{"compound": "Si: silicon with 2 O and 1 S added, and 1 Si removed, in charge state +2, structure d380cc", "method": "r2SCAN", "energy relative to the starting structure [eV]": -1.65}